DFT results

crystal & symmetry & case & theory & electronic DOS in a window of about ±0.4 eV centered on the Fermi energy [states/eV per atom] \\
\hline
La$_{2}$ScRh$_{4}$Ge$_{3}$ & C222, #21 & bismuth incorporated on the germanium sublattice (Bi$_\text{Ge}$) (8-fold site), 1 in 9 & HSE06 & 0.417 \\
Ti2W3N5 & P-6m2 & C substituting for N (site 2 of 3), 1 in 20 & r2SCAN & 0.245 \\